Relaxed structures from a DFT study of AsH3 adsorbed on Ge(100)-(2×1), with one OH and one H on each dimer, and every OH on the same side of the row

They can include metastable forms and reference structures, such as a clean host or a free molecule. Learned potentials proposed many of the starting structures, and made any amorphous part.

A slab (AsGe56H27O4), relaxed in r2SCAN+rVV10 with the first 32 atoms held:
88
Lattice="11.3135 0 0 0 11.3135 0 0 0 28" pbc="T T F"
H 3.679 0.85 5.012
H 9.329 0.845 5
H 4.81 1.982 5.005
H 10.466 1.981 5.005
H 0.845 3.673 5
H 6.507 3.678 5.011
H 1.98 4.81 5.005
H 7.639 4.811 5.005
H 3.673 6.502 5
H 9.335 6.507 5.012
H 4.809 7.638 5.005
H 10.467 7.639 5.005
H 0.85 9.335 5.012
H 6.502 9.33 5
H 1.982 10.467 5.005
H 7.637 10.466 5.005
Ge 2.828 0 5.94
Ge 8.485 0 5.94
Ge 0 2.828 5.94
Ge 5.657 2.828 5.94
Ge 2.828 5.657 5.94
Ge 8.485 5.657 5.94
Ge 0 8.485 5.94
Ge 5.657 8.485 5.94
Ge 1.414 1.414 7.354
Ge 7.071 1.414 7.354
Ge 4.243 4.243 7.354
Ge 9.899 4.243 7.354
Ge 1.414 7.071 7.354
Ge 7.071 7.071 7.354
Ge 4.243 9.899 7.354
Ge 9.899 9.899 7.354
Ge 11.294 0.022 8.76
Ge 2.806 2.848 8.76
Ge 8.511 2.817 8.76
Ge 0.011 5.632 8.76
Ge 5.638 5.681 8.761
Ge 2.857 8.471 8.759
Ge 8.462 8.504 8.762
Ge 5.671 11.285 8.759
Ge 4.232 1.401 10.089
Ge 7.086 4.261 10.094
Ge 9.886 7.061 10.095
Ge 1.43 9.913 10.089
Ge 9.903 1.421 10.247
Ge 1.405 4.237 10.247
Ge 4.25 7.079 10.252
Ge 7.059 9.888 10.251
Ge 5.691 2.798 11.415
Ge 0.035 8.458 11.418
Ge 2.818 0.014 11.498
Ge 8.469 5.679 11.509
Ge 11.31 2.83 11.723
Ge 2.824 5.66 11.68
Ge 5.654 8.483 11.74
Ge 8.481 11.31 11.676
Ge 4.335 4.156 12.905
Ge 9.991 9.814 12.907
Ge 7.011 1.476 12.999
Ge 9.822 4.318 13.026
Ge 1.352 7.137 13.006
Ge 4.158 9.971 13.036
Ge 1.467 1.355 13.074
Ge 7.125 7.013 13.109
Ge 3.417 2.331 14.223
Ge 9.088 7.995 14.245
Ge 0.49 10.749 14.25
Ge 5.155 0.517 14.269
Ge 7.972 3.325 14.276
Ge 6.157 5.059 14.253
Ge 10.813 6.169 14.276
Ge 2.292 8.998 14.283
H 5.528 0.19 15.723
H 8.32 2.947 15.724
H 11.189 5.822 15.725
H 5.237 8.332 15.711
H 2.633 8.623 15.732
O 3.209 3.089 15.855
O 5.569 5.385 15.921
O 8.944 8.776 15.865
O 11.254 11.161 15.906
H 4.845 4.775 16.13
H 10.555 10.546 16.171
H 2.789 2.5 16.49
H 8.355 8.302 16.47
As 5.846 8.199 17.092
H 5.353 9.575 17.506
H 4.631 7.503 17.654

A slab (AsGe56H27O4), relaxed in r2SCAN+rVV10 with the first 32 atoms held:
88
Lattice="11.3135 0 0 0 11.3135 0 0 0 28" pbc="T T F"
H 3.679 0.85 5.012
H 9.329 0.845 5
H 4.81 1.982 5.005
H 10.466 1.981 5.005
H 0.845 3.673 5
H 6.507 3.678 5.011
H 1.98 4.81 5.005
H 7.639 4.811 5.005
H 3.673 6.502 5
H 9.335 6.507 5.012
H 4.809 7.638 5.005
H 10.467 7.639 5.005
H 0.85 9.335 5.012
H 6.502 9.33 5
H 1.982 10.467 5.005
H 7.637 10.466 5.005
Ge 2.828 0 5.94
Ge 8.485 0 5.94
Ge 0 2.828 5.94
Ge 5.657 2.828 5.94
Ge 2.828 5.657 5.94
Ge 8.485 5.657 5.94
Ge 0 8.485 5.94
Ge 5.657 8.485 5.94
Ge 1.414 1.414 7.354
Ge 7.071 1.414 7.354
Ge 4.243 4.243 7.354
Ge 9.899 4.243 7.354
Ge 1.414 7.071 7.354
Ge 7.071 7.071 7.354
Ge 4.243 9.899 7.354
Ge 9.899 9.899 7.354
Ge 11.294 0.023 8.76
Ge 2.806 2.848 8.76
Ge 8.511 2.817 8.76
Ge 0.011 5.632 8.76
Ge 5.638 5.681 8.761
Ge 2.857 8.471 8.759
Ge 8.461 8.504 8.762
Ge 5.671 11.285 8.759
Ge 4.233 1.402 10.09
Ge 7.086 4.261 10.095
Ge 9.886 7.061 10.095
Ge 1.431 9.913 10.089
Ge 9.903 1.421 10.247
Ge 1.405 4.237 10.247
Ge 4.25 7.079 10.252
Ge 7.058 9.888 10.252
Ge 5.69 2.799 11.416
Ge 0.035 8.458 11.417
Ge 2.818 0.014 11.497
Ge 8.469 5.679 11.509
Ge 11.309 2.831 11.723
Ge 2.824 5.659 11.68
Ge 5.654 8.483 11.74
Ge 8.481 11.311 11.677
Ge 4.334 4.156 12.907
Ge 9.991 9.813 12.907
Ge 7.011 1.476 13.001
Ge 9.822 4.318 13.026
Ge 1.351 7.137 13.006
Ge 4.158 9.971 13.036
Ge 1.467 1.355 13.073
Ge 7.125 7.013 13.108
Ge 3.416 2.33 14.224
Ge 9.087 7.995 14.245
Ge 0.489 10.749 14.248
Ge 5.154 0.517 14.27
Ge 7.973 3.325 14.277
Ge 6.158 5.06 14.254
Ge 10.813 6.169 14.276
Ge 2.29 8.999 14.282
H 5.526 0.189 15.725
H 8.324 2.947 15.724
H 11.19 5.823 15.725
H 5.221 8.344 15.716
H 2.627 8.624 15.733
O 3.205 3.087 15.857
O 5.571 5.392 15.922
O 8.945 8.776 15.865
O 11.256 11.163 15.905
H 4.846 4.785 16.133
H 10.557 10.549 16.172
H 2.779 2.498 16.489
H 8.344 8.31 16.465
As 5.854 8.21 17.085
H 5.367 9.585 17.511
H 4.654 7.507 17.668

A slab (AsGe56H27O4), relaxed in r2SCAN+rVV10 with the first 32 atoms held:
88
Lattice="11.3135 0 0 0 11.3135 0 0 0 28" pbc="T T F"
H 3.679 0.85 5.012
H 9.329 0.845 5
H 4.81 1.982 5.005
H 10.466 1.981 5.005
H 0.845 3.673 5
H 6.507 3.678 5.011
H 1.98 4.81 5.005
H 7.639 4.811 5.005
H 3.673 6.502 5
H 9.335 6.507 5.012
H 4.809 7.638 5.005
H 10.467 7.639 5.005
H 0.85 9.335 5.012
H 6.502 9.33 5
H 1.982 10.467 5.005
H 7.637 10.466 5.005
Ge 2.828 0 5.94
Ge 8.485 0 5.94
Ge 0 2.828 5.94
Ge 5.657 2.828 5.94
Ge 2.828 5.657 5.94
Ge 8.485 5.657 5.94
Ge 0 8.485 5.94
Ge 5.657 8.485 5.94
Ge 1.414 1.414 7.354
Ge 7.071 1.414 7.354
Ge 4.243 4.243 7.354
Ge 9.899 4.243 7.354
Ge 1.414 7.071 7.354
Ge 7.071 7.071 7.354
Ge 4.243 9.899 7.354
Ge 9.899 9.899 7.354
Ge 11.29 0.02 8.76
Ge 8.497 2.803 8.761
Ge 2.809 2.852 8.761
Ge 0.028 5.642 8.759
Ge 5.635 5.676 8.761
Ge 2.842 8.458 8.759
Ge 8.466 8.508 8.761
Ge 5.682 11.302 8.76
Ge 4.256 1.431 10.094
Ge 7.059 4.232 10.095
Ge 9.914 7.084 10.089
Ge 1.404 9.889 10.089
Ge 9.891 1.408 10.249
Ge 4.232 7.061 10.249
Ge 7.076 9.908 10.247
Ge 1.421 4.249 10.251
Ge 8.52 5.63 11.42
Ge 2.857 11.287 11.419
Ge 5.641 2.848 11.506
Ge 11.303 8.5 11.493
Ge 8.482 0.002 11.727
Ge 11.31 2.83 11.684
Ge 2.827 5.654 11.733
Ge 5.653 8.485 11.676
Ge 1.508 1.332 12.92
Ge 7.166 6.991 12.908
Ge 6.994 1.492 13.029
Ge 9.838 4.309 13.009
Ge 1.333 7.145 13.025
Ge 4.179 9.962 12.998
Ge 4.303 4.189 13.099
Ge 9.955 9.839 13.074
Ge 6.255 5.177 14.243
Ge 0.589 10.813 14.229
Ge 5.141 0.497 14.273
Ge 3.334 2.249 14.259
Ge 7.98 3.348 14.279
Ge 10.791 6.167 14.28
Ge 8.984 7.917 14.252
Ge 2.327 8.998 14.271
H 5.498 0.094 15.712
H 8.356 3 15.73
H 11.149 5.791 15.727
H 2.697 8.658 15.723
O 0.361 0.243 15.864
O 2.755 2.607 15.926
O 6.068 5.954 15.857
O 8.428 8.323 15.908
H 2.029 2.007 16.148
H 7.717 7.715 16.159
H 5.759 5.306 16.511
H 11.236 10.964 16.484
H 5.19 1.774 17.52
As 5.165 3.246 17.843
H 3.908 3.148 18.67
H 6.08 3.082 19.042
